DFT (PBE) run on ordered Mg₀.₂₅Zn₀.₇₅O (P3m1), under biaxial strain of +1.2% in the (0001) plane (remark: doubtful) finished: ε_s = 9
DFT (PBEsol) run on Zn3SeTe2 (I-4m2) finished: crystal density = 5.647 g cm⁻³, nearest-neighbor distance averaged over all atoms = 2.546 Å, unit-cell edge length a = 4.199 Å, length of lattice vector c = 17.69 Å, Zn-site bond length averaged over the 4 nearest neighbours = 2.567 Å
DFT (PBE) run on Cs2SrV4O12 (P4/mmm), at 1.5 GPa finished: computed minimum direct energy gap = 2.599 eV
r²SCAN+D3(BJ) run on KSbO₃ (potassium metaantimonate) (Fd3̄m) (remark: doubtful: it includes the strain energy of another functional's geometry) finished: total-energy difference E − E_R3̄ = 9.61 meV/atom